Relaxed structures from a DFT study of these cases:
- a Si dangling bond (backed by three Si, a centre of the Pb family) with added F near the interface of HfO2/SiO2 on Si(110)
- a Si dangling bond (backed by three Si, a centre of the Pb family) near the interface of HfO2/SiO2 on Si(110)

They can include metastable forms and reference structures, such as a clean host or a free molecule. Learned potentials proposed many of the starting structures, and made any amorphous part.

A periodic cell (FH4Hf34O130Si122, charge -1), relaxed in r2SCAN:
291
Lattice="10.8885 0 0 0 11.549 0 -0.6497 0.8591 35.8661" pbc="T T T"
Si 2.404 5.856 0.155
Si 6.716 7.973 0.236
Si 2.537 9.865 0.243
Si 6.755 3.955 0.321
Si 8.019 5.993 0.25
Si 1.18 7.908 0.307
Si 7.915 10.03 0.323
Si 2.589 2.131 0.45
Si 1.225 0.23 0.54
Si 6.501 0.366 0.504
Si 8.101 2.044 0.493
Si 1.108 3.936 0.488
Si 3.929 5.97 2.059
Si 5.35 4.072 2.248
Si 9.337 5.976 2.245
Si 5.305 7.914 2.156
Si 3.881 9.799 2.207
Si 10.727 7.911 2.27
Si 9.334 9.847 2.254
Si 5.178 0.2 2.377
Si 10.765 0.17 2.433
Si 9.429 2.095 2.393
Si 3.931 2.179 2.359
Si 10.695 4.05 2.392
Si 2.605 5.994 4.096
Si 6.609 7.894 4.139
Si 6.642 0.173 4.213
Si 7.973 2.11 4.232
Si 1.215 4.106 4.244
Si 6.663 4.072 4.199
Si 8 6.003 4.178
Si 1.191 7.891 4.199
Si 2.571 9.793 4.189
Si 7.998 9.8 4.196
Si 1.248 0.184 4.29
Si 2.545 2.162 4.258
Si 5.293 0.181 6.128
Si 10.727 0.204 6.15
Si 3.973 2.129 6.132
Si 9.364 2.159 6.141
Si 5.295 4.072 6.114
Si 10.717 4.127 6.126
Si 3.899 5.971 6.104
Si 9.352 6.02 6.104
Si 5.282 7.875 6.086
Si 10.747 7.906 6.148
Si 3.94 9.798 6.122
Si 9.37 9.822 6.132
Si 8.003 5.98 8.038
Si 6.619 7.886 8.023
Si 1.257 11.725 8.029
Si 6.635 0.209 8.061
Si 2.655 2.105 8.063
Si 7.998 2.135 8.098
F -0.038 2.363 8.107
Si 1.107 3.895 8.12
Si 6.637 4.052 8.054
Si 2.522 5.863 8.059
Si 1.251 7.856 8.058
Si 2.58 9.79 8.059
Si 7.983 9.812 8.06
Si 9.41 6.013 9.93
Si 5.247 7.871 9.949
Si 10.701 11.723 9.877
Si 3.929 2.133 10.03
Si 9.411 2.138 10.04
Si 5.32 4.037 10.012
Si 3.902 5.922 10.007
Si -0.131 7.92 9.962
Si 3.916 9.815 10.024
Si 9.361 9.814 9.981
Si 5.283 11.739 9.99
Si -0.163 4.112 10.142
Si 2.371 2.173 11.846
Si 6.86 4.02 11.823
Si 8.084 6.004 11.822
Si 6.689 7.874 11.791
Si 1.126 11.73 11.757
Si 1.248 7.87 11.878
Si 8.033 9.811 11.947
Si 6.672 11.758 11.876
Si 8.106 2.046 12
Si 2.562 5.949 11.991
Si 2.527 9.845 11.97
Si 1.048 4.087 12.167
Si 5.37 4.1 13.54
Si 5.149 0.432 13.622
Si 3.828 2.339 13.602
Si 5.375 8.008 13.692
Si -0.124 11.711 13.709
Si 4.069 6.009 13.812
Si 9.298 5.998 13.819
Si -0.062 7.788 13.792
Si 9.495 9.686 13.842
Si 4.089 9.923 13.758
Si 9.226 1.899 14.119
Si 10.465 3.991 14.166
O 1.242 11.835 14.695
H 5.858 0.702 14.877
H 8.315 6.218 14.921
O 6.353 8.329 14.982
O 3.279 2.774 15.142
O 5.627 3.95 15.22
O 0.851 7.823 15.205
O 3.496 5.476 15.309
O 8.762 9.341 15.298
O 8.251 1.48 15.425
O 3.835 9.717 15.394
O 0.269 4.224 15.688
Si 4.097 4.029 15.846
Si 7.28 9.228 15.937
O 6.843 10.783 16.137
Si 1.244 11.538 16.266
O 0.415 10.159 16.449
Si 7.611 0.585 16.631
Si 0.923 8.627 16.592
Si 3.438 9.921 16.919
O 0.491 1.167 17.018
O 2.683 11.359 16.976
Si -0.12 4.506 17.213
O 2.414 8.688 17.231
O 4.039 3.922 17.445
O 9.419 5.401 17.372
O 7.203 8.49 17.365
O 6.526 1.415 17.539
O -0.049 8.003 17.7
O 8.78 11.655 17.661
O 1.075 5.252 18.026
O 10.412 3.182 18.072
O 4.534 9.932 18.117
Si 0.469 1.935 18.411
Si 8.648 5.761 18.721
O 7.056 5.881 18.656
O 1.932 2.318 19.021
Si 6.512 1.802 19.117
O 8.982 7.335 19.189
Hf 6.854 7.94 19.183
Hf 3.646 3.719 19.349
Si 10.484 8.004 19.252
O 7.312 3.163 19.357
Hf 9.121 11.137 19.505
Si 1.257 5.553 19.628
O -0.11 1.016 19.656
O 4.772 7.908 19.672
Si 4.225 9.485 19.664
O 5.002 2.061 19.759
O 2.844 5.592 19.87
O 7.711 9.624 19.902
O 7.254 0.614 19.989
O 0.587 6.989 20.02
O 10.381 9.447 19.983
O 9.003 4.99 20.104
O 2.728 9.802 20.132
O 0.588 4.372 20.504
O 5.024 4.777 20.507
Hf 7 4.555 20.733
O 5.221 10.122 20.769
O 6.698 6.72 21.025
Hf 1.612 1.475 21.076
O 2.994 2.966 21.15
Hf 4.483 6.636 21.412
O 9.035 11.296 21.548
Hf 6.91 10.765 21.617
O 3.177 12.036 21.79
Hf 10.097 4.667 21.937
Hf 4.59 2.111 21.981
O 3.085 7.967 22.023
O 0.724 11.207 21.999
O 6.39 3.063 22.068
O 9.543 7.446 22.101
Hf 2.486 10.002 22.14
Hf 9.991 9.434 22.24
O 8.073 5.025 22.544
O 7.798 9.215 22.619
O 5.655 12.015 22.633
O 9.446 2.877 22.69
O 1.014 2.171 22.832
O 3.398 5.578 22.805
Hf 7.729 7.128 22.819
O 0.517 5.554 23.012
O 0.944 8.786 22.951
O 5.601 7.408 23.109
Hf 10.139 0.883 23.229
Hf 1.783 6.986 23.459
O 3.756 2.893 23.733
Hf 7.58 2.916 23.752
O 3.78 10.028 23.76
O 8.231 0.978 23.892
O 9.801 10.498 23.903
O 5.977 4.689 24.451
Hf 4.011 4.834 24.538
Hf 4.874 8.5 24.622
O 6.281 10.136 24.626
Hf 4.963 11.686 24.579
Hf 1.903 2.301 24.746
O 6.049 1.882 24.797
O 8.333 6.729 24.758
O 3.327 7.134 24.841
O 0.183 1.157 25.013
O 3.122 0.773 25.26
O 2.074 4.283 25.273
O 0.683 6.819 25.367
Hf 8.272 10.549 25.401
O 7.958 3.526 25.651
Hf 7.147 5.454 26.018
O 5.864 7.093 26.002
O 9.7 9.219 26.002
Hf 9.793 7.341 26.125
O 8.869 12.038 26.484
O 3.888 5.421 26.649
O 4.506 9.248 26.603
O 5.262 11.816 26.639
Hf 6.442 2.35 26.741
Hf 1.743 5.683 26.807
O 1.594 2.057 26.889
Hf -0.111 12.077 27.049
O 7.364 9.843 27.067
O 4.395 2.576 27.177
O 8.571 6.147 27.337
Hf 3.251 0.803 27.416
O 6.229 4.281 27.408
O 1.736 10.846 27.375
Hf 4.456 7.348 27.461
O 0.136 4.672 27.564
O 2.443 7.554 27.607
Hf 5.726 10.214 27.927
O -0.127 7.418 27.988
Hf 1.115 9.048 28.26
Hf 4.391 4.185 28.419
O 6.801 1.649 28.522
O -0.439 1.763 28.485
O 2.451 4.563 28.478
O -0.514 10.457 28.456
Hf 1.031 3.049 28.708
O 5.357 8.506 28.939
Hf 9.766 5.678 28.983
O 4.895 6.064 29.027
O 4.293 11.447 29.02
O 2.631 1.842 29.265
O 8.02 11.295 29.643
O 8.247 4.628 29.73
Si 9.487 10.633 29.812
Si 7.301 1.163 29.968
O 0.186 4.348 30.128
O 1.731 8.982 30.068
O 4.691 3.299 30.299
O 9.177 9.157 30.287
Hf 4.102 1.15 30.602
O 8.339 2.196 30.62
O 9.744 6.744 30.649
Hf 5.35 7.214 30.64
O -0.49 11.466 30.848
O 6.028 0.914 30.923
O 7.219 7.521 31.041
Si 8.168 3.744 31.074
Si 8.777 7.902 31.199
O 3.987 8.408 31.362
Si 2.391 8.482 31.481
O 0.419 2.303 31.601
Si 0.051 3.89 31.698
Si 5.186 4.04 31.71
O 4.817 5.587 31.707
O 6.784 3.9 31.883
O 1.805 7.021 31.86
Si -0.234 0.886 32.102
O 9.39 4.078 32.109
O 3.281 11.752 32.103
O 1.111 4.649 32.647
O 8.997 8.366 32.731
O 1.98 9.489 32.663
O 4.413 3.072 32.783
O 9.272 1.109 32.901
Si 1.291 6.197 33.148
Si 2.268 11.01 33.13
O 0.849 11.771 33.079
O -0.183 6.638 33.603
Si 9.583 7.69 34.06
Si 4.354 3.037 34.424
O 2.276 6.424 34.432
Si 8.964 1.157 34.483
O 2.744 10.942 34.683
O 8.423 6.885 34.842
O 8.132 2.494 34.883
O 2.81 3.048 34.896
O 5.119 4.393 34.904
H 5.166 8.812 34.907
O 8.198 11.328 34.882
O 5.042 1.67 34.968
O -0.625 8.837 34.974
O -0.496 1.283 35.188
H -0.457 4.622 35.191

A periodic cell (FH4Hf34O130Si122, charge -1), relaxed in r2SCAN:
291
Lattice="10.8885 0 0 0 11.549 0 -0.6497 0.8591 35.8661" pbc="T T T"
Si 2.396 5.846 0.162
Si 6.705 7.968 0.245
Si 2.545 9.866 0.242
Si 6.749 3.955 0.323
Si 8.02 5.995 0.258
Si 1.189 7.91 0.304
Si 7.903 10.031 0.325
Si 1.229 0.225 0.546
Si 6.495 0.37 0.511
Si 8.097 2.046 0.506
Si 2.585 2.135 0.454
Si 1.099 3.935 0.52
Si 3.911 5.949 2.065
Si 5.351 4.064 2.25
Si 9.356 5.99 2.241
Si 5.281 7.892 2.155
Si 3.882 9.8 2.216
Si 9.329 9.851 2.25
Si 10.736 7.922 2.261
Si 5.172 0.212 2.386
Si 10.767 0.172 2.438
Si 9.434 2.098 2.406
Si 3.914 2.179 2.371
Si 10.697 4.053 2.436
Si 2.591 5.986 4.108
Si 6.587 7.872 4.125
Si 7.933 9.786 4.15
Si 6.631 0.192 4.226
Si 7.983 2.129 4.244
Si 6.698 4.108 4.179
Si 8.035 6.016 4.171
Si 1.183 7.885 4.198
Si 2.557 9.789 4.191
Si 1.232 0.173 4.309
Si 2.536 2.15 4.282
Si 1.206 4.086 4.303
Si 5.274 0.206 6.141
Si 4.002 2.175 6.104
Si 5.327 4.091 6.097
Si 3.908 5.976 6.091
Si 9.36 5.96 6.126
Si 5.264 7.888 6.078
Si 10.723 7.875 6.136
Si 9.254 9.72 6.091
Si 3.928 9.82 6.117
Si 10.586 11.627 6.076
Si 9.36 2.104 6.175
Si 10.732 4.043 6.228
F 1.653 1.373 7.942
Si 7.993 5.973 8.042
Si 6.584 7.867 8.028
Si 0.955 11.46 8.001
Si 6.625 0.204 8.065
Si 7.995 2.132 8.102
Si 3.311 3.171 8.086
Si 6.63 4.053 8.062
Si 1.206 4.165 8.145
Si 2.573 6.032 8.066
Si 1.209 7.946 8.052
Si 2.586 9.819 8.062
Si 7.936 9.785 8.064
Si 9.412 5.985 9.918
Si 10.596 11.646 9.928
Si 9.398 2.11 10.008
Si 5.351 4.055 10.042
Si 3.911 5.928 10.024
Si -0.146 7.91 9.973
Si 5.23 7.883 9.967
Si 9.272 9.749 10.015
Si 3.908 9.839 10.033
Si 5.267 11.766 9.986
Si 3.958 2.178 10.08
Si -0.163 4.062 10.064
Si 1.123 11.732 11.744
Si 2.37 2.175 11.842
Si 8.12 6.029 11.839
Si 6.677 7.868 11.807
Si 6.901 4.061 11.861
Si 1.25 7.874 11.875
Si 6.67 11.785 11.87
Si 8.12 2.072 11.995
Si 2.552 5.946 11.989
Si 7.987 9.812 11.986
Si 2.522 9.852 11.973
Si 1.033 4.076 12.124
Si 5.149 0.452 13.617
Si 3.823 2.35 13.601
Si 5.387 4.103 13.557
Si 5.358 8 13.698
Si -0.119 11.708 13.707
Si 4.056 6 13.817
Si 9.318 6.02 13.835
Si -0.046 7.801 13.798
Si 9.489 9.688 13.844
Si 4.096 9.936 13.752
Si 9.242 1.9 14.116
Si 10.462 3.997 14.158
O 1.251 11.823 14.688
H 5.848 0.714 14.88
H 8.329 6.239 14.93
O 6.345 8.332 14.98
O 3.272 2.773 15.144
O 5.619 3.951 15.239
O 0.879 7.854 15.201
O 3.481 5.471 15.313
O 8.763 9.338 15.302
O 8.253 1.481 15.41
O 3.848 9.742 15.391
O 0.277 4.228 15.677
Si 4.086 4.027 15.852
Si 7.277 9.229 15.933
O 6.844 10.787 16.127
Si 1.253 11.547 16.265
O 0.42 10.173 16.468
Si 7.613 0.589 16.621
Si 0.938 8.643 16.596
Si 3.451 9.94 16.917
O 0.502 1.184 17.006
O 2.692 11.375 16.975
Si -0.112 4.51 17.204
O 2.43 8.705 17.231
O 9.425 5.403 17.364
O 7.197 8.494 17.362
O 6.53 1.419 17.532
O 4.027 3.921 17.451
O -0.032 8.002 17.695
O 8.783 11.66 17.651
O 1.081 5.257 18.02
O 10.418 3.189 18.066
O 4.545 9.948 18.118
Si 0.474 1.94 18.406
Si 8.653 5.763 18.714
O 7.061 5.883 18.651
O 1.935 2.319 19.023
Si 6.514 1.804 19.111
O 8.987 7.338 19.177
Hf 6.857 7.941 19.18
Si 10.489 8.006 19.245
O 7.314 3.166 19.352
Hf 3.647 3.72 19.354
Hf 9.124 11.14 19.496
O -0.108 1.017 19.646
Si 1.261 5.556 19.623
O 4.776 7.912 19.666
Si 4.231 9.49 19.661
O 5.005 2.063 19.758
O 2.847 5.596 19.869
O 7.715 9.626 19.896
O 7.257 0.616 19.981
O 0.589 6.991 20.017
O 10.384 9.45 19.974
O 9.007 4.993 20.099
O 2.733 9.806 20.129
O 0.592 4.374 20.498
O 5.027 4.779 20.506
Hf 7.004 4.557 20.728
O 5.225 10.122 20.769
O 6.701 6.722 21.02
Hf 1.615 1.474 21.073
O 2.997 2.966 21.153
Hf 4.486 6.638 21.409
O 9.04 11.299 21.541
Hf 6.915 10.768 21.612
O 3.181 12.036 21.788
Hf 10.101 4.669 21.931
Hf 4.594 2.111 21.981
O 3.088 7.968 22.02
O 0.728 11.207 21.994
O 6.395 3.064 22.063
O 9.546 7.447 22.094
Hf 2.491 10.003 22.137
Hf 9.995 9.436 22.232
O 8.077 5.027 22.539
O 7.801 9.216 22.611
O 5.66 12.015 22.631
O 9.45 2.878 22.685
O 1.018 2.169 22.832
O 3.401 5.58 22.802
Hf 7.732 7.13 22.813
O 0.947 8.788 22.947
O 0.52 5.556 23.007
O 5.604 7.411 23.105
Hf 10.142 0.883 23.227
Hf 1.786 6.988 23.455
O 3.758 2.893 23.732
Hf 7.585 2.918 23.747
O 3.784 10.028 23.759
O 8.236 0.98 23.891
O 9.801 10.496 23.896
O 5.978 4.692 24.446
Hf 4.012 4.834 24.536
Hf 4.878 8.5 24.62
O 6.287 10.135 24.625
Hf 4.971 11.686 24.578
Hf 1.907 2.299 24.746
O 6.052 1.884 24.791
O 8.336 6.738 24.754
O 3.33 7.136 24.838
O 0.186 1.152 25.012
O 3.128 0.771 25.26
O 2.075 4.282 25.272
O 0.685 6.819 25.364
Hf 8.279 10.547 25.399
O 7.96 3.529 25.646
Hf 7.15 5.457 26.012
O 5.865 7.093 26
O 9.717 9.226 26.003
Hf 9.797 7.347 26.122
O 8.87 12.035 26.484
O 3.887 5.423 26.647
O 4.511 9.249 26.604
O 5.275 11.818 26.639
Hf 6.443 2.354 26.735
Hf 1.744 5.683 26.806
O 1.596 2.052 26.887
Hf -0.108 12.072 27.048
O 7.37 9.83 27.06
O 4.395 2.577 27.17
O 8.576 6.148 27.331
Hf 3.256 0.801 27.414
O 6.227 4.287 27.399
O 1.737 10.845 27.377
Hf 4.459 7.348 27.461
O 0.138 4.669 27.562
O 2.447 7.555 27.608
Hf 5.736 10.21 27.925
O -0.122 7.415 27.983
Hf 1.116 9.046 28.261
Hf 4.393 4.184 28.416
O 6.797 1.676 28.525
O -0.436 1.758 28.485
O 2.453 4.561 28.475
O -0.514 10.452 28.46
Hf 1.033 3.046 28.705
O 5.365 8.504 28.94
Hf 9.767 5.675 28.978
O 4.896 6.063 29.026
O 4.299 11.446 29.016
O 2.633 1.838 29.261
O 8.012 11.304 29.616
O 8.247 4.627 29.726
Si 9.473 10.631 29.807
Si 7.298 1.171 29.963
O 0.186 4.346 30.125
O 1.721 8.976 30.073
O 4.688 3.297 30.297
O 9.136 9.16 30.279
Hf 4.103 1.147 30.599
O 8.34 2.195 30.622
O 9.744 6.751 30.637
Hf 5.347 7.209 30.642
O 6.029 0.913 30.921
O -0.513 11.458 30.855
Si 8.166 3.744 31.072
O 7.215 7.502 31.06
Si 8.771 7.899 31.198
O 3.979 8.399 31.36
Si 2.384 8.477 31.486
O 0.41 2.297 31.595
Si 0.048 3.886 31.695
Si 5.181 4.037 31.709
O 4.808 5.583 31.705
O 6.78 3.9 31.877
O 1.793 7.019 31.871
Si -0.244 0.883 32.103
O 9.387 4.081 32.106
O 3.278 11.751 32.099
O 1.107 4.64 32.647
O 9.012 8.366 32.725
O 1.981 9.489 32.667
O 4.41 3.068 32.783
O 9.268 1.115 32.909
Si 2.266 11.012 33.128
O 0.845 11.769 33.074
Si 1.283 6.187 33.155
O -0.193 6.619 33.616
Si 9.583 7.688 34.061
Si 4.353 3.04 34.425
O 2.268 6.409 34.439
Si 8.958 1.152 34.492
O 2.747 10.951 34.681
O 8.409 6.898 34.838
O 8.139 2.494 34.902
O 2.81 3.059 34.902
O 5.129 4.394 34.893
H 5.167 8.802 34.907
O 8.177 11.328 34.876
O 5.038 1.674 34.973
O -0.617 8.833 34.971
O -0.502 1.256 35.2
H -0.499 4.62 35.248

A periodic cell (FH4Hf34O130Si122, charge -1), relaxed in r2SCAN:
291
Lattice="10.8885 0 0 0 11.549 0 -0.6497 0.8591 35.8661" pbc="T T T"
Si 2.381 5.849 0.163
Si 6.753 3.959 0.323
Si 8.014 6.001 0.257
Si 1.176 7.913 0.311
Si 6.703 7.975 0.252
Si 2.537 9.868 0.251
Si 7.906 10.035 0.334
Si 6.493 0.372 0.516
Si 8.095 2.048 0.505
Si 2.57 2.136 0.452
Si 1.086 3.937 0.515
Si 1.215 0.225 0.552
Si 3.905 5.954 2.059
Si 5.346 4.07 2.247
Si 9.344 5.989 2.245
Si 5.275 7.894 2.157
Si 3.878 9.804 2.221
Si 10.723 7.926 2.271
Si 9.316 9.856 2.264
Si 5.169 0.214 2.39
Si 9.429 2.096 2.406
Si 3.916 2.186 2.359
Si 10.688 4.055 2.433
Si 10.764 0.173 2.452
Si 2.591 5.995 4.103
Si 6.58 7.872 4.122
Si 6.626 0.179 4.229
Si 7.977 2.116 4.243
Si 6.696 4.09 4.174
Si 8.02 6.012 4.176
Si 1.181 7.891 4.202
Si 2.558 9.799 4.198
Si 7.939 9.774 4.179
Si 1.25 0.202 4.312
Si 2.548 2.177 4.27
Si 1.207 4.099 4.294
Si 5.277 0.223 6.15
Si 10.645 0.187 6.091
Si 4.028 2.229 6.1
Si 5.361 4.138 6.097
Si 3.922 5.997 6.084
Si 9.373 6.003 6.115
Si 5.275 7.916 6.082
Si 10.744 7.908 6.149
Si 3.925 9.834 6.13
Si 9.333 9.799 6.111
Si 9.364 2.147 6.165
Si 10.727 4.076 6.21
Si 8.015 6.023 8.039
Si 6.609 7.919 8.019
Si 0.472 10.665 7.987
Si 6.637 0.217 8.063
Si 8.001 2.149 8.096
Si 2.832 2.41 8.095
Si 1.204 4.059 8.138
Si 6.674 4.095 8.06
Si 2.601 5.921 8.067
Si 1.237 7.835 8.059
Si 2.591 9.714 8.063
Si 7.987 9.825 8.064
F 2.147 0.944 8.181
Si 9.428 6.019 9.924
Si 10.619 11.703 9.895
Si 5.277 0.248 9.977
Si 9.4 2.136 10.007
Si 3.936 5.96 10.035
Si -0.137 7.944 9.962
Si 5.248 7.924 9.95
Si 9.297 9.804 10.032
Si 3.912 9.864 10.019
Si 4.02 2.267 10.092
Si -0.162 4.083 10.073
Si 5.415 4.127 10.057
Si 1.132 11.753 11.714
Si 2.382 2.197 11.833
Si 8.121 6.031 11.839
Si 6.665 7.859 11.809
Si 6.914 4.055 11.877
Si 1.247 7.886 11.869
Si 6.666 11.778 11.871
Si 8.121 2.062 11.99
Si 2.554 5.963 11.986
Si 7.968 9.799 11.988
Si 2.526 9.864 11.962
Si 1.042 4.09 12.125
Si 5.15 0.455 13.619
Si 3.826 2.353 13.601
Si 5.373 4.115 13.555
Si 5.356 8.007 13.703
Si 4.091 9.942 13.75
Si -0.108 11.709 13.685
Si 4.051 6.015 13.823
Si 9.321 6.025 13.835
Si -0.051 7.815 13.789
Si 9.474 9.694 13.838
Si 9.252 1.899 14.111
Si 10.464 4.002 14.157
O 1.253 11.817 14.679
H 5.854 0.729 14.877
H 8.334 6.239 14.932
O 6.349 8.335 14.98
O 3.266 2.777 15.139
O 5.613 3.96 15.235
O 0.868 7.865 15.196
O 3.47 5.472 15.311
O 8.77 9.344 15.311
O 8.262 1.482 15.406
O 3.844 9.745 15.389
O 0.275 4.229 15.677
Si 4.079 4.03 15.85
Si 7.28 9.235 15.932
O 6.845 10.793 16.121
Si 1.25 11.552 16.258
O 0.413 10.182 16.47
Si 7.617 0.593 16.617
Si 0.929 8.651 16.593
Si 3.445 9.942 16.914
O 0.504 1.197 16.992
O 2.688 11.379 16.971
Si -0.115 4.511 17.204
O 2.422 8.709 17.227
O 4.024 3.922 17.447
O 9.421 5.404 17.364
O 7.195 8.502 17.363
O 6.534 1.424 17.527
O 8.785 11.662 17.649
O -0.038 8.005 17.692
O 1.077 5.258 18.019
O 10.414 3.19 18.067
O 4.539 9.949 18.115
Si 0.474 1.941 18.4
O 7.058 5.886 18.649
Si 8.65 5.765 18.713
O 1.933 2.321 19.019
Si 6.514 1.807 19.107
O 8.984 7.34 19.177
Hf 6.855 7.944 19.179
Si 10.487 8.008 19.243
O 7.313 3.169 19.351
Hf 3.645 3.721 19.352
Hf 9.123 11.14 19.494
O -0.106 1.013 19.637
Si 1.258 5.557 19.622
O 4.773 7.913 19.665
Si 4.228 9.492 19.659
O 5.004 2.064 19.753
O 2.845 5.596 19.868
O 7.715 9.628 19.896
O 7.256 0.617 19.977
O 0.587 6.993 20.014
O 10.383 9.451 19.974
O 9.003 4.996 20.098
O 2.73 9.806 20.129
O 0.589 4.376 20.498
O 5.025 4.78 20.505
Hf 7.001 4.558 20.728
O 5.224 10.125 20.765
O 6.698 6.723 21.019
Hf 1.612 1.474 21.07
O 2.995 2.966 21.15
Hf 4.483 6.64 21.408
O 9.038 11.302 21.538
Hf 6.913 10.77 21.609
O 3.178 12.037 21.785
Hf 10.098 4.671 21.931
Hf 4.592 2.112 21.98
O 3.085 7.969 22.019
O 0.725 11.208 21.992
O 6.392 3.065 22.062
O 9.543 7.449 22.095
Hf 2.488 10.004 22.137
Hf 9.992 9.438 22.231
O 8.073 5.029 22.539
O 7.798 9.219 22.61
O 5.657 12.016 22.629
O 9.448 2.881 22.685
O 1.015 2.169 22.829
O 3.399 5.581 22.801
Hf 7.729 7.132 22.814
O 0.944 8.789 22.946
O 0.517 5.557 23.007
O 5.601 7.412 23.105
Hf 10.139 0.885 23.225
Hf 1.783 6.989 23.455
O 3.756 2.894 23.73
Hf 7.581 2.919 23.747
O 3.781 10.029 23.758
O 8.232 0.982 23.888
O 9.798 10.498 23.895
O 5.975 4.692 24.446
Hf 4.009 4.835 24.535
Hf 4.875 8.501 24.62
O 6.283 10.136 24.625
Hf 4.967 11.687 24.577
Hf 1.904 2.3 24.744
O 6.049 1.884 24.792
O 8.332 6.738 24.754
O 3.327 7.136 24.838
O 0.183 1.155 25.01
O 3.124 0.772 25.259
O 2.073 4.282 25.271
O 0.682 6.819 25.364
Hf 8.275 10.548 25.399
O 7.957 3.529 25.647
Hf 7.146 5.457 26.013
O 5.861 7.094 26
O 9.71 9.225 26.001
Hf 9.793 7.346 26.122
O 8.867 12.037 26.482
O 3.884 5.423 26.648
O 4.507 9.249 26.604
O 5.269 11.818 26.638
Hf 6.44 2.354 26.736
Hf 1.741 5.682 26.806
O 1.592 2.054 26.887
Hf -0.111 12.075 27.047
O 7.366 9.834 27.062
O 4.392 2.577 27.173
O 8.572 6.148 27.332
Hf 3.251 0.802 27.415
O 6.224 4.286 27.401
O 1.734 10.846 27.376
Hf 4.455 7.348 27.462
O 0.135 4.671 27.563
O 2.442 7.555 27.608
Hf 5.731 10.212 27.925
O -0.128 7.418 27.985
Hf 1.112 9.048 28.262
Hf 4.39 4.184 28.418
O 6.795 1.671 28.524
O -0.44 1.761 28.483
O 2.45 4.561 28.476
O 10.371 10.455 28.458
Hf 1.029 3.047 28.707
O 5.36 8.505 28.94
Hf 9.763 5.677 28.98
O 4.892 6.063 29.027
O 4.294 11.446 29.017
O 2.627 1.837 29.262
O 8.009 11.302 29.622
O 8.243 4.628 29.727
Si 9.471 10.632 29.807
Si 7.294 1.17 29.964
O 0.183 4.348 30.127
O 1.718 8.978 30.073
O 4.681 3.297 30.302
O 9.14 9.158 30.274
Hf 4.097 1.147 30.601
O 8.335 2.196 30.622
O 9.74 6.75 30.64
Hf 5.343 7.211 30.643
O 6.024 0.915 30.921
O -0.515 11.46 30.854
Si 8.162 3.745 31.072
O 7.211 7.508 31.058
Si 8.769 7.902 31.197
O 3.976 8.402 31.359
Si 2.38 8.479 31.487
O 0.406 2.299 31.595
Si 0.043 3.888 31.697
Si 5.177 4.038 31.713
O 4.806 5.585 31.707
O 6.776 3.9 31.878
O 1.79 7.021 31.872
Si -0.248 0.884 32.103
O 9.383 4.082 32.107
O 3.275 11.753 32.104
O 1.101 4.644 32.65
O 9.008 8.373 32.723
O 1.977 9.49 32.668
O 4.407 3.073 32.79
O 9.264 1.115 32.908
Si 2.261 11.013 33.132
O 0.841 11.771 33.074
Si 1.277 6.191 33.156
O -0.2 6.625 33.613
Si 9.578 7.695 34.06
Si 4.346 3.042 34.432
O 2.259 6.414 34.442
Si 8.952 1.151 34.491
O 2.736 10.951 34.686
O 8.405 6.906 34.838
O 8.136 2.495 34.9
O 2.801 3.059 34.904
O 5.116 4.398 34.906
H 5.169 8.812 34.91
O 8.167 11.329 34.874
O 5.032 1.677 34.98
O -0.622 8.84 34.97
O -0.508 1.251 35.2
H -0.518 4.624 35.248
